First-principles data

gas-phase dissociative electron attachment e⁻ + SiH2(OEt)2 → SiH2(OEt)⁻ + OEt
functional: r²SCAN-D4//ωB97X-D3(BJ)
remark: not checked against measurements; a structure keeps a stray imaginary mode
E_th (thermochemical, 0 K): 3.49 eV

gas-phase ion-pair formation e⁻ + ZnMe(hmds) → ZnMe⁺ + hmds⁻ + e⁻, hmds: bis(trimethylsilyl)amido
functional: ωB97M-V//ωB97X-D3(BJ)
remark: not checked against measurements
E_th (thermochemical, 0 K): 8.72 eV

gas-phase ion-pair formation e⁻ + Ti(NH2)2(NMe2)2 → Ti(NH2)2(NMe2)⁺ + NMe2⁻ + e⁻
functional: B2GP-PLYP-D3(BJ)//ωB97X-D3(BJ)
remark: not checked against measurements
E_th (thermochemical, 0 K): 8.84 eV

the gas-phase dissociative ionization e⁻ + BiCl2 → BiCl⁺ + Cl + 2 e⁻
functional: r²SCAN-D4//ωB97X-D3(BJ)
remark: not checked against measurements
E_th (thermochemical, 0 K): 11.07 eV

gas-phase dissociative electron attachment e⁻ + MoCl3(OEt) → MoCl3⁻ + OEt
functional: B2GP-PLYP-D3(BJ)//ωB97X-D3(BJ)
remark: not checked against measurements; a structure keeps a stray imaginary mode
E_th (thermochemical, 0 K): 1.09 eV

electron-impact ion-pair formation from gas-phase VO(NH2)2 giving V(NH2)2⁺ and O⁻
functional: CCSD(T)//ωB97X-D3(BJ)
remark: not checked against measurements; some of this molecule's thresholds have a large triples correction
E_th (thermochemical, 0 K): 12.49 eV

gas-phase dissociative electron attachment e⁻ + SiMe3(NH2) → SiMe2(NH2) + CH3⁻
functional: ωB97M-V//ωB97X-D3(BJ)
remark: not checked against measurements
E_th (thermochemical, 0 K): 3.92 eV

gas-phase dissociative electron attachment e⁻ + Si(OH)(OtBu) → Si(OH)⁻ + OtBu
functional: PBE0-D3(BJ)//ωB97X-D3(BJ)
remark: not checked against measurements
E_th (thermochemical, 0 K): 4.12 eV

H-atom loss on electron ionization of gaseous CHF=CF (products: C2F2⁺ + H + 2 e⁻), parent molecule: 1,2-difluorovinyl radical
functional: r²SCAN-D4//ωB97X-D3(BJ)
remark: not checked against measurements
E_th (thermochemical, 0 K): 13.66 eV

the gas-phase dissociative electron attachment e⁻ + InCl(OEt) → In(OEt) + Cl⁻
functional: CCSD(T)//ωB97X-D3(BJ)
remark: not checked against measurements
E_th (thermochemical, 0 K): -1.58 eV

reaction MnOBr2(g) + e⁻ → MnBr2⁺(g) + O(g) + 2e⁻
functional: B2GP-PLYP-D3(BJ)//ωB97X-D3(BJ)
remark: not checked against measurements; spin-contaminated
E_th (thermochemical, 0 K): 11.94 eV

gas-phase dissociative ionization e⁻ + (CF3)2C=CH2 → CF3CCH2⁺ + CF3 + 2 e⁻, parent molecule: hexafluoroisobutene
functional: r²SCAN-D4//ωB97X-D3(BJ)
E_th (thermochemical, 0 K): 13.46 eV

gas-phase dissociative electron attachment e⁻ + BCl2(acac) → BCl(acac) + Cl⁻, acac: acetylacetonato
functional: PBE0-D3(BJ)//ωB97X-D3(BJ)
remark: not checked against measurements
E_th (thermochemical, 0 K): -0.25 eV

gas-phase ion-pair formation e⁻ + SnMe3(OPh) → SnMe2(OPh)⁺ (rearranged) + CH3⁻ + e⁻
functional: r²SCAN-D4//ωB97X-D3(BJ)
remark: not checked against measurements
E_th (thermochemical, 0 K): 9.31 eV

ion-pair dissociation channel e⁻ + B2(OH)4 → B(OH)2⁻ + B(OH)2⁺ + e⁻ (gas phase), parent molecule: tetrahydroxydiboron
functional: PBE0-D3(BJ)//ωB97X-D3(BJ)
remark: not checked against measurements
E_th (thermochemical, 0 K): 10.73 eV

gas-phase ion-pair formation e⁻ + BiMe2 → BiMe⁺ + CH3⁻ + e⁻
functional: ωB97M-V//ωB97X-D3(BJ)
remark: not checked against measurements
E_th (thermochemical, 0 K): 9.16 eV

gas-phase dissociative electron attachment e⁻ + SiMe2(NEt2) → SiMe(NEt2) + CH3⁻
functional: ωB97M-V//ωB97X-D3(BJ)
remark: not checked against measurements
E_th (thermochemical, 0 K): 1.90 eV

dissociative electron attachment to gas-phase OsO3F yielding OsO2F⁻ + O
functional: B2GP-PLYP-D3(BJ)//ωB97X-D3(BJ)
remark: not checked against measurements
E_th (thermochemical, 0 K): 1.37 eV

fragmentation of a free Mo(C6H6) molecule into C6H6⁺ + Mo⁻ by inelastic electron scattering
functional: ωB97M-V//ωB97X-D3(BJ)
remark: not checked against measurements
E_th (thermochemical, 0 K): 9.64 eV

gas-phase ion-pair formation e⁻ + WCp2H → WCpH⁺ + Cp⁻ + e⁻
functional: r²SCAN-D4//ωB97X-D3(BJ)
remark: not checked against measurements
E_th (thermochemical, 0 K): 9.83 eV

NH2⁻ + NH2CH2CH2 fragmentation channel in DEA to gaseous H2NCH2CH2NH2, parent molecule: ethylenediamine
functional: CCSD(T)//ωB97X-D3(BJ)
remark: not checked against measurements
E_th (thermochemical, 0 K): 2.91 eV

gas-phase ion-pair formation e⁻ + W(OMe) → W⁺ + OCH3⁻ + e⁻
functional: r²SCAN-D4//ωB97X-D3(BJ)
remark: not checked against measurements; a ground state's spin is unsure
E_th (thermochemical, 0 K): 10.02 eV

the gas-phase dissociative ionization e⁻ + ZnH(CF3) → ZnH⁺ + CF3 + 2 e⁻
functional: r²SCAN-D4//ωB97X-D3(BJ)
remark: not checked against measurements
E_th (thermochemical, 0 K): 11.02 eV

gas-phase dissociative electron attachment e⁻ + Au(CNMe) → Au⁻ + CNMe, CNMe: methyl isocyanide
functional: CCSD(T)//ωB97X-D3(BJ)
remark: not checked against measurements
E_th (thermochemical, 0 K): -1.31 eV